| Formula | Symmetry | Case | Method | Result |
|---|---|---|---|---|
| TaNbCo4 | #187 | - | PET-OMat-S (machine-learned potential) | bulk modulus K 208 GPa |
| RuIr2NbO8 | #35 | -1.6% uniaxial deformation along [001] | PBE | volume 11.1 Å³/atom |